DFT results

According to r2SCAN, Ga3IrLa8 (P63mc) has a ρλ figure of merit along the worst transport axis of 72.4 ×10⁻¹⁶ Ω m².